Simulation summary

Q: What does r²SCAN+rVV10 give for V₈N(100)/CoSi(100)?
A: The separation work is 5.03 J/m2, the shortest interatomic distance across the interface is 2.25 Å and the contact potential is 0.27 eV.

Task: estimate the r²SCAN+rVV10 result for BaO₂(001)/cubic CdSe(100).
Answer: separation work 0.45 J/m2, shortest interatomic distance across the interface 2.40 Å and interface dipole Δ -0.96 eV

Task: estimate the r²SCAN+rVV10 result for ZrS₂(0001)/NiF₂(100).
Answer: separation work 0.26 J/m2, shortest interatomic distance across the interface 2.97 Å and interface dipole Δ -0.47 eV

Task: estimate the r²SCAN+rVV10 result for SrWO₄(101)/InSe(0001) [P6̄m2].
Answer: separation work 0.30 J/m2, shortest interatomic distance across the interface 3.09 Å and interface dipole Δ -0.28 eV

Task: estimate the r²SCAN+rVV10 result for Ta₂O₅(110) covered by CuAu(101) (remark: this method failed a lab check: a work of adhesion's change between two substrates).
Answer: ideal work of separation (W_sep) 0.87 J/m2, W_adh (upper limit 2 × metal surface energy) 0.87 J/m2 and θc 112 degrees

Task: estimate the r²SCAN+rVV10 result for P-6m2 TaN(10-11) on P2/c YTaO4(010) (remark: this method failed a lab check: work of separation).
Answer: separation work 2.25 J/m2

Task: estimate the r²SCAN+rVV10 result for MoC(101̄1) covered by Al(111) (remark: this method failed its lab check).
Answer: ideal work of separation (W_sep) 3.14 J/m2, W_adh (upper limit 2 × metal surface energy) 2.06 J/m2 and θc 0 degrees

Task: estimate the r²SCAN+rVV10 result for ZnO(101̄0) covered by Ir(001) (remark: this method failed a lab check: a work of adhesion's change between two substrates).
Answer: ideal work of separation (W_sep) 2.28 J/m2, W_adh (upper limit 2 × metal surface energy) 2.28 J/m2 and θc 111 degrees

Q: What does r²SCAN+rVV10 give for R-3 YI3(0001) on P21/c LaVO4(001)?
A: The separation work is 0.24 J/m2, the shortest interatomic distance across the interface is 3.15 Å and the interface dipole Δ is -0.25 eV.

Q: What does r²SCAN+rVV10 give for ScAl₃C₃(0001)/SnNb₂O₆(100)?
A: The separation work is 2.64 J/m2, the shortest interatomic distance across the interface is 1.99 Å and the interface dipole Δ is -1.67 eV.

Q: What does r²SCAN+rVV10 give for CdP₂(100)/Cu₂ZnSnS₄(100)?
A: The separation work is 0.74 J/m2, the shortest interatomic distance across the interface is 2.14 Å and the interface dipole Δ is -0.67 eV.

Task: estimate the r²SCAN+rVV10 result for RuO₂(110)/ErAs(100).
Answer: separation work 1.95 J/m2, shortest interatomic distance across the interface 2.04 Å and contact potential 1.44 eV

Q: What does r²SCAN+rVV10 give for MgGeP₂(110)/CdSiAs₂(110), coincidence cell 2?
A: The separation work is 1.09 J/m2, the shortest interatomic distance across the interface is 2.24 Å and the interface dipole Δ is 0.08 eV.

Task: estimate the r²SCAN+rVV10 result for TiSi-terminated Ti₅Si₃(0001) covered by Pt(111) (remark: this method failed its lab check).
Answer: ideal work of separation (W_sep) 4.95 J/m2, W_adh (upper limit 2 × metal surface energy) 4.20 J/m2 and θc 0 degrees

Q: What does r²SCAN+rVV10 give for P63/mmc RhTe(10-10) on Fm-3m GeTe(100) (remark: this method failed a lab check: work of separation)?
A: The separation work is 0.49 J/m2.

Task: estimate the r²SCAN+rVV10 result for Cmc21 Gd3GaO6(110) on C2/c Ta2O5(100).
Answer: separation work 1.15 J/m2, shortest interatomic distance across the interface 2.01 Å and interface dipole Δ -1.44 eV

Q: What does r²SCAN+rVV10 give for tetragonal YSi₂(103)/LaCu₂(0001)?
A: The separation work is 2.55 J/m2, the shortest interatomic distance across the interface is 2.26 Å and the contact potential is -0.05 eV.

Q: What does r²SCAN+rVV10 give for I4/mmm Y2BiO2(103) on P-4m2 InGaP2(100) [zincblende (110)] (remark: this method failed a lab check: work of separation)?
A: The separation work is 0.85 J/m2.

Task: estimate the r²SCAN+rVV10 result for CsO(011)/BaAgSb(0001).
Answer: separation work 0.59 J/m2, shortest interatomic distance across the interface 2.53 Å and interface dipole Δ -0.76 eV

Q: What does r²SCAN+rVV10 give for Si-terminated RuSi(111) covered by Sb(0001)?
A: The ideal work of separation (W_sep) is 0.70 J/m2, the θc is 0 degrees and the equilibrium interface separation deq is 2.30 Å.

Q: What does r²SCAN+rVV10 give for Fe₃Al₂Si₄(010)/Ho₂O₂Se(0001) (remark: this method failed a lab check: work of separation)?
A: The separation work is 1.85 J/m2.

Q: What does r²SCAN+rVV10 give for I4/mmm La2BiO2(103) on R-3m CaGa2As2(10-14) (remark: this method failed a lab check: work of separation)?
A: The separation work is 1.33 J/m2.

Q: What does r²SCAN+rVV10 give for Co-terminated CoSi(111) covered by Na(110)?
A: The ideal work of separation (W_sep) is 1.43 J/m2, the W_adh (upper limit 2 × metal surface energy) is 0.53 J/m2, the θc is 0 degrees and the equilibrium interface separation deq is 1.84 Å.

Q: What does r²SCAN+rVV10 give for Ag₂O₃(110)/CaAgAs(101̄0)?
A: The separation work is 4.01 J/m2, the shortest interatomic distance across the interface is 1.75 Å and the interface dipole Δ is 2.74 eV.

Q: What does r²SCAN+rVV10 give for LuIr₂(111)/Pd(111)?
A: The separation work is 4.50 J/m2, the shortest interatomic distance across the interface is 2.43 Å and the contact potential is -1.35 eV.

Q: What does r²SCAN+rVV10 give for Cmcm ZrSi2(001) on Pnma BiCuS2(100) (remark: this method failed a lab check: work of separation)?
A: The separation work is 1.29 J/m2.

Q: What does r²SCAN+rVV10 give for NiAs(101̄0)/NbC(100)?
A: The separation work is 1.13 J/m2, the shortest interatomic distance across the interface is 2.03 Å and the contact potential is 1.39 eV.

Task: estimate the r²SCAN+rVV10 result for Fd-3m ScNi2(110) on R-3m Bi(01-12).
Answer: separation work 2.22 J/m2, shortest interatomic distance across the interface 2.56 Å and contact potential 0.21 eV

Task: estimate the r²SCAN+rVV10 result for MoGe₂(001)/monoclinic ZrO₂(111̄) (remark: this method failed a lab check: work of separation).
Answer: separation work 1.65 J/m2

Task: estimate the r²SCAN+rVV10 result for GaO₂H(100)/YPtSb(100).
Answer: separation work 1.13 J/m2, shortest interatomic distance across the interface 2.32 Å and interface dipole Δ -0.15 eV

Task: estimate the r²SCAN+rVV10 result for Y₂SiO₅(1̄11) covered by Fe(110) (remark: this method failed a lab check: a work of adhesion's change between two substrates).
Answer: ideal work of separation (W_sep) 1.39 J/m2, W_adh (upper limit 2 × metal surface energy) 1.39 J/m2 and θc 121 degrees

Q: What does r²SCAN+rVV10 give for Pm-3m LaAlO3(110) on R-3m Sr2NBr(0001)?
A: The separation work is 0.60 J/m2, the shortest interatomic distance across the interface is 2.49 Å and the interface dipole Δ is -0.64 eV.